Computed values

NiAl (CsCl prototype) with Al replaced by Si at the Σ5 [001](210) STGB (with 1.36 solute atoms per square nanometre) was studied in PBEsol (remark: not checked against measurements), where its segregation energy relative to the equivalent site in bulk NiAl (negative if bound), most stable site equals -0.24 eV.